Li2MgTiO4 (space group I-4m2), (100) surface, 4.0 Å film by HSE06 hybrid DFT → specific surface energy 0.61 J/m²
cubic ordered Mg<sub>0.75</sub>Cd<sub>0.25</sub>Se (space group P-43m) by HSE06 hybrid DFT → conduction-band effective mass 0.19 m₀
La2Mn2CGe2 (space group C2/m), (010) surface, 8.2 Å film by r2SCAN meta-GGA (remark: doubtful) → specific surface energy 1.01 J/m²
rhombohedral CaCu<sub>3</sub> (space group R-3m), (11-20) surface, 6.2 Å thin film by MVS (remark: doubtful) → DOS within ~0.2 eV of E<sub>F</sub> 0.403 states/eV per atom
tetragonal Ag<sub>3</sub>Pt<sub>2</sub> (space group I4/mmm), (101) surface, 11.0 Å thin film by mBEEF → DOS within ~0.2 eV of E<sub>F</sub> 0.477 states/eV per atom
orthorhombic K<sub>2</sub>P<sub>3</sub> (space group Fddd), substitutional Sr on the K site (8-fold site), substitution level 1/16 by WC (remark: doubtful) → total spin moment per cell 0.051 μB, highest spin moment of any atom 0.004 μB
tetragonal HfN<sub>4</sub>NbTi<sub>2</sub> (space group P4mm), substitutional As on the N site (next to 1 Hf, 4 Nb and 1 Ti), substitution level 1/16 by BEEF-vdW (remark: doubtful: it includes the strain energy of another functional's geometry) → energy of substitution 3.95 eV
trigonal HfS<sub>4</sub>V (space group P-3m1) by r2SCAN meta-GGA → DOS within ~0.4 eV of E<sub>F</sub> 0.376 states/eV per atom, spin polarisation in the vicinity of the Fermi level 87.63 %, highest spin moment of any atom 1.266 μB
monoclinic ordered Zr<sub>0.5</sub>Ti<sub>0.5</sub>Se<sub>2</sub> (space group P2/m), substitutional In on the Ti site, substitution level 1/4 by r²SCAN+D3(BJ) → energy of substitution 2.91 eV
Li3PS4 (space group Pmn21), Sb substituting for S (site 1 of 3), 1 in 16 by HSE06 hybrid DFT → calculated max. energy gap near E<sub>F</sub> 1.550 eV, calculated HOMO-LUMO gap 1.550 eV, total spin moment per cell 1 μB
trigonal Ca<sub>3</sub>Cu<sub>2</sub>Mg<sub>2</sub>P<sub>4</sub> (space group P-3m1), neutral vacancy on the Cu sublattice, 33 atoms per supercell, pure elements as reference by PBEsol+D3 (remark: doubtful: it includes the strain energy of another functional's geometry) → E<sub>form</sub> 0.68 eV
tetragonal Ir<sub>3</sub>MgZr<sub>2</sub> (space group P4/mmm), substitutional Pt on the Ir site (next to 6 Ir, 4 Mg and 4 Zr), substitution level 1/12 by TM → DOS within ~0.4 eV of E<sub>F</sub> 0.537 states/eV per atom
hexagonal IrRh<sub>2</sub>Sc<sub>3</sub>Sn<sub>3</sub> (space group P-62m), (10-10) surface, 12.8 Å thin film by TM → DOS within ~0.2 eV of E<sub>F</sub> 0.707 states/eV per atom
gamma-CMo by vdW-DF3-opt2 → DOS within ~0.4 eV of E<sub>F</sub> 0.234 states/eV per atom
orthorhombic Li<sub>3</sub>O<sub>2</sub>PS<sub>2</sub> (space group Fmm2) by DSH → calculated energy gap 5.57 eV
TiNi4Cu3 (space group I4/mmm), (100) surface, 3.6 Å film by HSE06 hybrid DFT → electron work function 4.57 eV